DFT results

La₂O₃(0001) (hexagonal, hydroxylated, 10.0 OH/nm²), surface O atom (bonded to H and 2 La, and to Zn of the adsorbate; level with the adsorbate-free surface's top heavy atom; one of 3 alike) beside the adsorbed product of the step O-H* + ZnEt2 → O-ZnEt* + C2H6, coverage 0.83 per nm² by HSE06 ΔSCF on r2SCAN+rVV10 geometries (remark: its lab check passed, but had no case like this; one of several forms of this termination; the surface is metastable, as it has a lower form; the product may have lower forms; a little less sure, as it converged slowly) -> O 1s binding energy (referenced to the vacuum level of the adsorbate-free surface, calibrated to one measured line) 534.91 eV
amorphous HfO2 with 6.7 F per nm², surface O atom (bonded to 3 Hf, and to B of the adsorbate; 3.0 Å below the adsorbate-free surface's top heavy atom) beside intact adsorbed BCl3, coverage 0.84 per nm² by r2SCAN ΔSCF on r2SCAN+rVV10 geometries (remark: its lab check passed, but had no case like this; one small patch, and a learned potential made the glass; the surface is metastable, as it has a lower form) -> O 1s binding energy (referenced to the vacuum level of the adsorbate-free surface, calibrated to one measured line) 537.42 eV, O 1s core-level shift with respect to the substrate line 1.79 eV, O 1s core-level shift excluding final-state screening, relative to the same line of the substrate 1.32 eV, ΔBE_final(O 1s) vs. substrate peak 0.47 eV
amorphous SiO2 with 2.1 OSiMe3 and 2.1 OH per nm², O atom (in C4H13HfO4; bonded to H, C and Hf) of reacted Hf(OMe)4 (turned into C4H13HfO4 (with H from the slab, on O)), coverage 0.69 per nm² by HSE06 ΔSCF on r2SCAN+rVV10 geometries (remark: its lab check passed, but had no case like this; one small patch, and a learned potential made the glass; the surface is metastable, as it has a lower form; other products may be lower) -> O 1s binding energy (referenced to the vacuum level of the adsorbate-free surface, calibrated to one measured line) 538.46 eV, O 1s core-level shift with respect to the substrate line 0.92 eV